1. Ca1 Cd1 Pb1 (space group P6̄2m): r²SCAN formation enthalpy -0.51 eV atom⁻¹
2. S1 Te2 Y6 (space group P2₁/c): r²SCAN net magnetic moment μ 0.00 μB per atom
3. Hg1 N1 Sc2 (space group Cmcm): r²SCAN net magnetic moment μ 0.00 μB per atom
4. Cd4 Rb3 (space group Cmcm): r2SCAN+rVV10 net magnetic moment μ 0.00 μB per atom
5. P3 Ru1 (space group P1̄): HSE atomic volume 15.0 A^3/atom
6. Bi3Sb2Te2 (space group C2/m): r2SCAN+rVV10 shear elastic modulus 13 GPa, E 35 GPa
7. Bi1 C1 Lu2 (space group P6₃/mmc): r²SCAN formation enthalpy -0.75 eV atom⁻¹
8. O8 Sn1 Zr3 (space group P4̄3m): r2SCAN, of the electrons alone, at long wavelengths birefringence Δn 0.000, index of refraction 2.237
9. Cr3 Ga2 Mn1 (space group P4mm): r²SCAN atomic volume 13.9 A^3/atom
10. Ag (space group Fm-3m): r²SCAN formation enthalpy 0.00 eV atom⁻¹
11. Hf1 La1 O6 Sb1 (space group P312): r²SCAN atomic volume 14.4 A^3/atom
12. Ba4 N4 U1 (space group C2): r²SCAN atomic volume 25.3 A^3/atom